We ran r2SCAN on O_Ge in Ge (germanium) (charge -1, 1 unpaired electron, O relaxed off the site, like an interstitial beside a vacancy) and found that its distance from O to Ge (the 2 nearest Ge among the neighbors of O and of its starting site) is 1.84 Å and its distance from O to Ge (the 3rd to 4th nearest Ge among the neighbors of O and of its starting site) is 2.95 Å.